Simulation summary

Compound	Symmetry	Case	Theory	Remark	Result
Ti(CH₃)(NH)Cl₃* → Ti(NH)Cl₃* + CH₃* on N/Ti-terminated TiN(100)	-	-	RPBE//rev-vdW-DF2	-	barrier height from the adsorbed reactant to the transition state 1.04 eV
gaseous TaF4(C2H4)	-	name: (ethylene)tetrafluorotantalum	ωB97M-V//ωB97X-D3(BJ)	not checked against measurements	AEA 2.69 eV
a-Al₂O₃/a-InGaZn₄O₇ interface with a nearby oxygen vacancy	-	in the amorphous Al₂O₃, 0.4 Å away from interface 2	HISS	one site in one model; one charge is only metastable; a nearby site is lower; a lower state of another sort isn't counted; includes a wider rearrangement of the stack; an unsure charge correction; a lower structure may be missing; the same calculation in HSE06 missed its lab check	Et − Ev (+2/+1), a-InGaZn₄O₇ 4.69 eV; Et − Ev (+2/0), a-InGaZn₄O₇ 3.72 eV
InGaZnO4	P2/m	Cr on Ga's site, with its cations ordered, in its lowest form at each charge	DD-r²SCAN	not checked against measurements	defect relaxation volume for q = 0 1.1 Å^3